a-InGaO (In:Ga = 1:5), Ga atom (bonded to 5 O; 3.88 Å from the defect) at an O vacancy (charge +2; the missing O was bonded to 3 Ga; nearest metals Ga at 2.0 Å, Ga at 2.1 Å, Ga at 2.5 Å, In at 3.0 Å and Ga at 3.3 Å) by r2SCAN (remark: not checked against measurements; a learned potential made the glass; without the cell's charged background, about 0.2 eV higher per unit of positive charge; with the core hole its sign may differ) => initial-state chemical shift of the Ga 1s binding energy from its mean in the defect-free film 0.31 eV, initial-state chemical shift of the Ga 1s XPS binding energy from the same atom's defect-free value -0.04 eV
α-In2Se3-like monolayer Ga2Se3, biaxial strain: -4%, starting geometry for relaxation: polar, metal coordination: 4 (bottom), 6 (top) by r2SCAN+rVV10 (remark: not checked against measurements) => valence band maximum at 0.23 of the way from Γ to M relative to the upper vacuum level -5.979 eV, CBM at M vs. vacuum (top surface) -4.744 eV
Si at the Σ13 (320)[001] symmetric tilt grain boundary in fcc Cu, substituting for Cu, 1.45 solute atoms per nm² by PBEsol + Landauer transport (remark: the same calculation in r2SCAN missed its lab check on pure metals' clean boundaries; may not be converged) => change in specific resistance relative to the clean grain boundary 0.067 fΩ m², area-specific resistance 0.183 fΩ m², mean reflection coefficient for electrons 17.6 %, Landauer conductance per unit area 0.9619 ×10¹⁵ S/m²
strontium titanium oxide (space group Pm-3m), cubic perovskite structure, relaxed shear deformation along [110] on (001) by r2SCAN (remark: in r2SCAN the structure is unstable, or nearly so, even before it's strained) => Sr-O bond length (most elongated bond of this type) under a shear strain of 38.5% 3.333 Å
dissociative electron attachment to gas-phase RhH(PF3)4 forming PF3⁻ and RhH(PF3)3 by r2SCAN-D4//ωB97X-D3(BJ) (remark: not checked against measurements) => minimum energy thermochemically required for the reaction at 0 K 1.65 eV
CF2 adsorbed on bare rutile TiO2(110), coverage 0.87 per nm², intact by ωB97M-V//r2SCAN+rVV10 (remark: not checked against measurements; depends on the slab's thickness) => energy of adsorption, negative when adsorption is favorable -1.43 eV
clean (-111) face of HfO2 in the monoclinic phase, surface Hf atom (bonded to 6 O, and to N of the adsorbate; 1.3 Å below the adsorbate-free surface's top heavy atom) beside intact adsorbed pyridine, θ = 0.76 nm⁻² by PBEsol ΔSCF on r2SCAN+rVV10 geometries (remark: its lab check passed, but had no case like this; less sure for a transition metal in a compound) => Hf 4f7/2 binding energy shift relative to the substrate peak 0.02 eV
germanium, substitutional phosphorus impurity (P_Ge), q = +1, without phonon-carrier scattering by HSE06 (partly with r2SCAN force constants) + T-matrix and Boltzmann transport (remark: the same calculation in r2SCAN missed its lab check on dopants that give free carriers) => lattice thermal conductivity κL (300 K, 1e17 defects/cm³) 66.5 W/mK, κL at 300 K with 1 × 10¹⁸ defects/cm³ 66.4 W/mK, lattice thermal conductivity at 300 K for a defect concentration of 1 × 10¹⁹ cm⁻³ 65.4 W/mK, lattice thermal conductivity at 300 K for a defect concentration of 1 × 10²⁰ cm⁻³ 58.3 W/mK, phonon heat conductivity for 1 × 10²¹ defects per cubic centimeter at 300 K 37.9 W/mK
bcc iron (space group Im-3m), substitutional phosphorus impurity (P_Fe) by RPBE (remark: this method missed its lab check) => change in defect formation energy at -1.5% volumetric strain under hydrostatic deformation 5 meV, change in defect formation energy at +1.5% volumetric strain under hydrostatic deformation -20 meV, change in defect formation energy at -2% biaxial strain in the (110) plane -4 meV, change in defect formation energy at +2% biaxial strain in the (110) plane -40 meV, formation energy change ΔE_form (uniaxial stress ∥ [100], -1% strain) 0 meV, formation energy change ΔE_form (uniaxial stress ∥ [100], +1% strain) -5 meV
a-InGaZnO (In:Ga:Zn = 1:4:1) with one O atom replaced by N, site: O, original first shell: 3 Ga at 1.82/2.03/2.18 Å + 1 In at 2.34 Å by DD-PBE0 (remark: a learned potential made the glass; not checked against measurements, and a related check on crystals missed; a single hole may be bound too weakly; one site in one model) => (+1/0) CTL below the CBM 1.96 eV, (0/−1) CTL below the CBM 1.97 eV, (+1/0) CTL above the VBM 2.32 eV, (0/−1) CTL above the VBM 2.31 eV
isolated neutral Be–Hg atom pair, lowest-energy state found, zero impact parameter, as a function of c.m. collision energy by scalar-relativistic ωB97M-V (remark: not checked against measurements) => distance of closest approach r0 at E = 1000 eV 0.4004 Å, distance of closest approach r0 at E = 3000 eV 0.256 Å
gas-phase dissociation InCl3(thf) → InCl3 + THF, thf: tetrahydrofuran by PBE0-D3(BJ)//ωB97X-D3(BJ) (remark: not checked against measurements) => BDE at 0 K 1.11 eV
Cl* on clean AlN(10-10), θ = 1.08 nm⁻² by r2SCAN+rVV10 (remark: not checked against measurements) => energy of adsorption, negative when adsorption is favorable -3.27 eV, binding energy relative to ½ Cl2 (negative = more stable than ½ Cl2) -1.96 eV
aqueous cleavage of the Si-Si bond of SiH3-SiH3 (a cluster model of silicon) by acid hydrolysis with H3O⁺, 1 M etchant, +3 explicit H2O, direct reaction, no adduct formed by ωB97M-V/C-PCM//B3LYP-D4 (remark: this method missed its lab check; probably too high, as the hydronium must stay beside the bond) => Gibbs free energy of activation ΔG‡ at 25 °C for the greatest climb from the reactants or any previously reached minimum 177.3 kJ/mol, log10 of the Eyring rate constant per bond (s⁻¹) at 25 °C and 1 M etchant -18.3
Ti_Al in Al(111) (site depth 2.4 Å) by RPBE on rescaled rev-vdW-DF2 geometries (remark: the same calculation in rev-vdW-DF2 missed its lab check on pure metals) => E_f(Ti_Al) with respect to solid Ti and Al -0.95 eV, impurity segregation energy, E(this site) − E(same site type 4.7 Å deep) 0.25 eV
wurtzite-structure AlN with 41.7% of its cation sites occupied by Sc, (0001) film, +2% biaxial strain, one Al28Sc20N48 SQS, lowest-barrier unconstrained switching path found, 48 f.u. by LDA (remark: not checked against measurements) => transition-state energy for polarization switching, relative to the initial polar state 15.2 meV per formula unit
gallium(III) nitride, arsenic–fluorine defect pair (As_N–F_i), charge -1, atom: As with 4 Ga at 2.24 to 2.26 Å, part of the defect by PBEsol ΔSCF on r2SCAN geometries (remark: such values missed their lab check) => As 3d core-level shift with respect to As_Ga in the +2 charge state -5.02 eV
tungsten semicarbide (space group P-31m), silicon impurity atoms dissolved, rich limits from the elemental reference phases or the onset of spontaneous vacancy formation, neglecting secondary compound phases by RPBE on r2SCAN geometries (remark: the same calculation in r2SCAN missed its lab check) => equilibrium activation energy for diffusion by the W vacancy mechanism, relative to its most stable site (W-rich limit) 3.09 eV, C-rich equilibrium activation enthalpy of diffusion via V_W, with its most stable site as the zero of energy 3.03 eV
atomic B adlayer on Rh(211), lateral cell area: 1.07 nm² by rev-vdW-DF2 => mean formation energy per adsorbate at 0.9 per nm², against BH3(g) and H2(g) -2.14 eV
dissociation of adsorbed CH2CHC into adsorbed CHCHC and H on Mo(321) by rev-vdW-DF2 => r(C···H) of the scissile bond in the transition structure 1.61 Å, modulus of the imaginary harmonic frequency of the transition structure on a rigid slab 1002 cm⁻¹, net Bader charge on the adsorbate in the activated complex -1.53 e, E_ZPE(TS) − E_ZPE(IS) -0.14 eV
platinum (space group Fm-3m), substitutional Sc solute on the Pt site at a coherent (111) twin boundary by r2SCAN (remark: this method missed its lab check) => Δγ per 1% of sites (dilute random solution estimate) -5.0 mJ/m²
gas-phase reaction InBr3 → InBr2 + Br by PBE0-D3(BJ) => In-L bond length in the reactant (L = leaving ligand, bound through Br) 2.436 Å, total Wiberg-Mayer bond index to the leaving ligand 0.98, relaxed force constant of the dissociating bond 194 N/m, Bader charge of the leaving ligand in the reactant -0.47 e, De (frozen fragment geometries) 321 kJ/mol
first intermediate in the aqueous cleavage of the P-O bond of PO(OH)2-OPO(OH)2 (a cluster model of phosphosilicate glass) by HF with H3O⁺, 3 further explicit waters, etchant at 1 mol/L, its parts already together, associative path; at this point: adduct by ωB97M-V/SMD//B3LYP-D4 => P-O WBO (bond to leaving group) 0.51, IAO charge on the central P atom 2.26 e, net atomic charge of the leaving O from IAO population analysis -0.96 e, P-F Wiberg bond order (new bond) 0.48
ceria (CeO2) (space group Fm-3m), Sc on Ce's site by r2SCAN => net atomic charge of Sc from Bader analysis, defect charge state +2 2.13 e, net atomic charge of Sc from Bader analysis, defect charge state +1 2.13 e, net atomic charge of Sc from Bader analysis, defect charge state -1 2.16 e
gas-phase reaction IrH(CO)4 + HCOOH → Ir(HCOO)(CO)4 + H2 by CCSD(T)//ωB97X-D3(BJ) (remark: the same calculation in ωB97M-V missed its lab check on transition metals' reaction enthalpies) => ΔH of reaction at 298 K 55.7 kJ/mol
amorphous MoO3 surface bearing 4.1 OH groups per square nanometer, a model of the native oxide on Mo metal, reaction O-H* + MoO2Cl2 → O-MoO2Cl* + HCl at a full inhibitor layer of (dimethylamino)trimethylsilane (bound by SiMe3(NMe2) + H* → SiC3H9* + C2H7N; 2.7 per nm²), slab cell with a surface area of 1.46 nm² by r2SCAN+rVV10 (remark: not checked against measurements; a surface atom is drawn up, over an unknown barrier; from a constrained structure, not a true saddle; one patch of a glass that a learned potential made; the products lie above the transition state) => saddle-point energy relative to the isolated reactants -0.20 eV, change in transition-state energy due to the inhibitor (inhibited − uninhibited, most favorable site on each) -0.22 eV
palladium (space group Fm-3m), fully relaxed (111)[11-2] shear deformation by r2SCAN (remark: not checked against measurements; a lower, probably false magnetic state was set aside) => engineering shear strain at peak shear stress 19.2 %
CH3CHNCH3(ads) → CH3CNCH3(ads) + H(ads) on RhAl(110) with mixed Al/Rh termination by RPBE//rev-vdW-DF2 => activation energy (Ea) relative to the adsorbed reactant state 0.21 eV, ETS − E(gas-phase reactant) 0.26 eV
Y–Sc co-doped polar o-phase Hf0.5Zr0.5O2 (Pca2_1) with Y on 6.25% and Sc on 6.25% of cation sites, compensated by vacancies on 3.12% of O sites, no applied stress, one SQS realization with cell contents Hf14Zr14Y2Sc2O62 by r2SCAN+rVV10 (remark: not checked against measurements; the polar phase is strongly distorted) => isotropic aggregate bulk modulus, (KV + KR)/2 199 GPa, G_VRH 81 GPa
reaction CNC(CH3)NC* + O* → CNC(CH2)NC* + OH* on the Co(0001) surface by harmonic transition-state theory on optB88-vdW//rev-vdW-DF2 (remark: the same calculation in rev-vdW-DF2 missed its lab check on barriers) => log₁₀(k1/s⁻¹), forward step, per site with θ = 1 for each adsorbed reactant, T = 200 °C -1.7, log₁₀(k1/s⁻¹), forward step, per site with θ = 1 for each adsorbed reactant, T = 300 °C 0.6, log₁₀(k1/s⁻¹), forward step, per site with θ = 1 for each adsorbed reactant, T = 400 °C 2.3, log10 of the reverse rate constant in s⁻¹ at 300 °C, per site at unit coverages 8.6
Pbcn-phase HfO2 with Lu and Nb substituting 6.25% and 6.25% of the cations, respectively, no applied stress, one SQS realization with cell contents Hf28Lu2Nb2O64 by HSE06 on r2SCAN+rVV10 geometries (remark: not checked against measurements) => energy difference from the polar Pca2_1 phase, E − E(Pca2_1) -8.4 meV per formula unit
InGaZnO4 in a low-density amorphous state at 5.53 g/cm³, In atom (bonded to 5 O at 2.06 to 2.18 Å), non-defective cell, melt-quench realization 8 by LAK on r2SCAN geometries (remark: such values missed their lab check, which had only other elements; a learned potential made the glass) => ¹¹⁵In NQCC (C_Q) -191 MHz